Simulation summary

crystal; symmetry; functional; result; experimental value
lanthanum hexaboride (LaB6); Pm-3m, #221; PBE0; a-axis length 4.139 Å; a = 4.153 Å (cubic, CsCl type)
β-ruthenium tetraphosphide; -; OFR2; calculated lowest direct bandgap 1.33 eV; band gap 0.64 eV (h, triclinic, powder, 400 to 550 K, thermal gap, twice the resistivity activation energy, resistivity vs temperature)